trigonal Mg$_{3}$Mn$_{2}$HgSe$_{6}$ (space group P3m1, trigonal) / r2SCAN+rVV10 (remark: not the ground state) / formation energy per atom: -1.05 eV per atom
monoclinic MnNb$_{2}$O$_{6}$ (space group C2/m, monoclinic) / r2SCAN50 / computed bandgap energy: 6.89 eV
cubic Mo$_{6}$IrPt (space group Pm-3, cubic) / DFT (LDA) / formation energy per atom: -0.11 eV per atom
monoclinic SbTe$_{5}$ (space group P2/m, monoclinic), (001) plane strained biaxially by +3%, remaining dimensions unchanged / HSEsol (remark: doubtful: the k-mesh, or the interpolation on it, may be too coarse) / electronic DOS in a window of about ±0.2 eV centered on the Fermi energy: 0.356 states/eV per atom
triclinic SrAuIn (space group P-1, triclinic) / AM05 / volume per atom: 26.0 Å3/atom
rhombohedral CsBiS$_{2}$ (space group R-3m, rhombohedral) / DFT-r2SCAN (remark: without LO-TO splitting) / highest phonon wavenumber at q = 0 (without LO–TO splitting): 252 cm-1
rhombohedral Sr$_{2}$BiSbO$_{6}$ (space group R-3, rhombohedral) / evGW0@r2SCAN / computed min. direct gap: 4.566 eV
CdHg3Te4 (space group I-42m), at 3 GPa / CHGNet 0.3.0 (machine-learned potential) (remark: without LO-TO splitting) / highest phonon wavenumber at q = 0 (without LO–TO splitting): 126 cm-1
monoclinic TiTeSe$_{4}$ (space group C2/m, monoclinic) / HSE06+D3(BJ) / computed bandgap energy: 0.16 eV
CaZnSi2N4 (space group I-4) / AFQMC / E$_{coh}$ per atom: 5.121 eV per atom
trigonal In$_{2}$Se (space group P-3m1, trigonal), -1.5% (11-20) biaxial strain / DFT-r2SCAN / minimum optical phonon frequency ω$_{min}$ at the Γ point (imaginary modes negative): 75.57 cm-1
monoclinic TeSe$_{5}$ (space group C2, monoclinic) / DFT-PBEsol (remark: doubtful: the gap is so narrow that the bands may be inverted) / hole conductivity effective mass (directional harmonic mean): 0.182 mₑ